Computed values

| formula | system | functional | minimum adsorbate–surface I–Ru distance [Å] |
|---|---|---|---|
| adsorbed I atom on C2H5-precovered Ru(0001), C2H5 precoverage 5.9 × 10¹⁴ cm⁻² | periodic surface cell of 1.02 square nanometres | rev-vdW-DF2 | 2.72 |